Within DFT-HSE06, La2FeIn8 (space group P4/mmm) (remark: not the ground state) is found to have a density of states within about 0.4 eV of the Fermi level of 0.395 states/eV per atom, a spin polarisation near the Fermi level of -10.00 % and a largest spin moment on one atom of 3.094 μB.

The point defect Co_Ni in Mg5Ni (space group P-62m) (substitution level 1/6) was studied in PBEsol+SOC (remark: doubtful), where its net spin moment of the cell equals 0.871 μB.